Calculated properties

galena (PbS) (Fm-3m), P on Pb's site, in the growth that favours it most, with chemical potentials relative to the elements of 0 eV for P and -0.63 eV for Pb by r²SCAN+rVV10 with HSE06 band edges + a hydrogenic model with r²SCAN's band mass (remark: not checked against measurements) => defect formation energy ΔH_D,q (q = 0, E_F = E_V) 1.68 eV
InAlP2 (P-4m2), Ag on In's site, in the growth that favours it most, with chemical potentials relative to the elements of 0 eV for Ag and -0.68 eV for In by r²SCAN with HSE06 band edges + a polaron self-interaction correction (remark: not checked against measurements) => defect formation energy ΔH_D,q (q = -1, E_F = E_V) 2.64 eV, midgap formation energy 1.51 eV
ordered In0.25Al0.75P (No. 215), Er_Al center, ordered phase of the alloy, optimal growth conditions for incorporation, chemical potentials of -2.9 eV (Er) and -0.74 eV (Al) relative to their elemental references by r²SCAN with HSE06 band edges (remark: the defect may not keep this charge in a larger cell; the guest's 4f shell is frozen; not checked against measurements) => defect formation energy ΔH_D,q (q = +1, E_F = E_V) 2.28 eV, defect formation energy ΔH_D,q (q = -1, E_F = E_V) 4.63 eV
Al8SbAs7 (F-43m), interstitial P, an ordered alloy, in the growth that favours it most, with chemical potentials relative to the elements of -0.95 eV for P by r²SCAN with HSE06 band edges (remark: a lower state may be missing; the guest may have taken a host atom's site; an unsure finite-size correction; not checked against measurements) => defect formation energy ΔH_D,q (q = +3, E_F = E_V) 2.87 eV
B-diniobium pentoxide (No. 15), W_i center, dopant-favourable growth limit, μ_W − μ_W(elemental) = -0.05 eV by r²SCAN with HSE06 band edges (remark: a lower state may be missing; an unsure finite-size correction; the guest may have taken a host atom's site; not checked against measurements) => defect formation energy ΔH_D,q (q = +6, E_F = E_V) -17.42 eV, midgap formation energy -5.24 eV
rutile titanium(IV) oxide (No. 136), Zn_Ti center, under the most favourable growth conditions for the dopant, Δμ_Zn = -2.35 eV and Δμ_Ti = -7.76 eV relative to the elemental phases by r²SCAN with HSE06 band edges (remark: not checked against measurements) => defect formation energy ΔH_D,q (q = 0, E_F = E_V) 3.48 eV
2H-MoTe2 (P63/mmc), interstitial Pd, in the growth that favours it most, with chemical potentials relative to the elements of -0.41 eV for Pd by r²SCAN+rVV10 with HSE06 band edges (remark: a lower state may be missing; the defect may not keep this charge in a larger cell; not checked against measurements) => defect formation energy ΔH_D,q (q = +2, E_F = E_V) 1.36 eV, defect formation energy ΔH_D,q (q = +1, E_F = E_V) 1.17 eV
ferroelectric lithium metaniobate, Bi_Li center, under the most favourable growth conditions for the dopant, Δμ_Bi = 0 eV and Δμ_Li = -2.58 eV relative to the elemental phases by r²SCAN with HSE06 band edges (remark: an unsure finite-size correction; not checked against measurements) => defect formation energy ΔH_D,q (q = +4, E_F = E_V) -9.08 eV
ordered Ga0.5Al0.5Sb (No. 115), Ca_Al center, ordered phase of the alloy, optimal growth conditions for incorporation, chemical potentials of -2.25 eV (Ca) and -0.48 eV (Al) relative to their elemental references by r²SCAN+rVV10 with HSE06 band edges (remark: not checked against measurements) => defect formation energy ΔH_D,q (q = 0, E_F = E_V) 2.58 eV, defect formation energy ΔH_D,q (q = -1, E_F = E_V) 2.66 eV, midgap formation energy 2.11 eV
stibnite diantimony trisulfide (No. 62), W_Sb center, 4c site, 5 S neighbors, mean distance 2.70 Å, chemical potentials giving the lowest formation energy: Δμ(W) = -1.68 eV, Δμ(Sb) = 0 eV (elemental references) by r²SCAN+rVV10 with HSE06 band edges (remark: not checked against measurements) => defect formation energy ΔH_D,q (q = +3, E_F = E_V) -0.41 eV, defect formation energy ΔH_D,q (q = +2, E_F = E_V) 0.34 eV, defect formation energy ΔH_D,q (q = +1, E_F = E_V) 1.36 eV, defect formation energy ΔH_D,q (q = 0, E_F = E_V) 2.52 eV, defect formation energy ΔH_D,q (q = -1, E_F = E_V) 4.09 eV, defect formation energy ΔH_D,q (q = -2, E_F = E_V) 5.43 eV
luzonite Ga0.75Al0.25As (No. 215), Ni_i center, ordered alloy, at the chemical-potential limit that minimizes the defect formation energy, μ_Ni = -0.35 eV referenced to the element by r²SCAN with HSE06 band edges (remark: a lower state may be missing; the defect may not keep this charge in a larger cell; not checked against measurements) => defect formation energy ΔH_D,q (q = -1, E_F = E_V) 4.20 eV
ordered Ga0.875Al0.125As (No. 216), Si_As center, ordered alloy, 16e, Ga×4 at 2.46 Å on average, optimal growth conditions for the defect, Δμ_Si = 0 eV, Δμ_As = -0.9 eV (elemental reference) by r²SCAN with HSE06 band edges + a hydrogenic model with r²SCAN's band mass (remark: not checked against measurements) => defect formation energy ΔH_D,q (q = 0, E_F = E_V) 0.99 eV
rutile GeO2 (P42/mnm), interstitial Co, in the growth that favours it most, with chemical potentials relative to the elements of 0 eV for Co by r²SCAN with HSE06 band edges (remark: a lower state may be missing; an unsure finite-size correction; not checked against measurements) => defect formation energy ΔH_D,q (q = +3, E_F = E_V) -3.54 eV
zirconium(IV) oxide (No. 29), Si_i center, dopant-favourable growth limit, μ_Si − μ_Si(elemental) = -0.07 eV by r²SCAN with HSE06 band edges (remark: a lower state may be missing; the guest may have taken a host atom's site; not checked against measurements) => defect formation energy ΔH_D,q (q = -4, E_F = E_V) 25.05 eV
cristobalite-like germanium(IV) selenide (No. 122), Mo_Ge center, each chemical potential set to the energy per atom of the pure element by hybrid DFT (HSE06) (remark: a hybrid suits this metal reservoir poorly; not checked against measurements) => defect formation energy ΔH_D,q (q = +1, E_F = E_V) 0.04 eV
zinc blende ZnS, Pd_Zn center, under the most favourable growth conditions for the dopant, Δμ_Pd = -0.14 eV and Δμ_Zn = -1.17 eV relative to the elemental phases by r²SCAN with HSE06 band edges (remark: not checked against measurements) => defect formation energy ΔH_D,q (q = +1, E_F = E_V) 1.03 eV, defect formation energy ΔH_D,q (q = 0, E_F = E_V) 1.75 eV, defect formation energy ΔH_D,q (q = -1, E_F = E_V) 3.56 eV, defect formation energy ΔH_D,q (q = -2, E_F = E_V) 6.54 eV, midgap formation energy 1.75 eV